Calculated properties

Formula	Space group	Case	Theory	Result
rhombohedral Ti7CN6	R-3m, No. 166	under uniaxial strain of -1.2% in the [0001] direction	GGA-PBE	cell volume per atom 10 A^3/atom
tetragonal SnGe	I-4m2, No. 119	under uniaxial strain of -1% in the [110] direction	r²SCAN	N(EF) 0.396 states/eV per atom; ⟨vF⟩ 12.94 10⁵ m/s; energy difference ΔE with respect to the unstrained lattice 0.855 meV atom⁻¹; uniaxial tensile stress (negative in compression) -1.086 GPa